(0001)-oriented Pt25Ni7 surface [R-3m], slab: large by r2SCAN => E_ads of H2O (r2SCAN) -0.33 eV
(10-10)-oriented ZnIr surface [P-6m2], slab: large by r2SCAN => E_ads of H2O (r2SCAN) -0.40 eV, E_ads of NH3 (r2SCAN) -0.71 eV, r2SCAN adsorption energy difference (H2O minus NH3) 0.31 eV